Simulation summary

* Cu (space group Fm-3m), Ti-F complex formed by replacing two Cu atoms with one Ti and one F, supercell of 108 sites, pair 4.17 Å apart on sites 3.57 Å apart, no host atom adjacent to both: r²SCAN (remark: this method missed its lab check on indium's pairs in Cu and Ag) Eb (positive if bound) -0.062 eV
* Mo (space group Im-3m), F_Mo–N_i pair (with F off-center), pair at 2.66 Å in a cell of 108 lattice sites, no bridging host atoms, 4 Mo in the first shell of F, 5 in that of N: r²SCAN (remark: not checked against measurements; may include binding to the vacancy beside F; the interaction reaches far, so further shells and periodic images may matter) Eb (positive if bound) 0.816 eV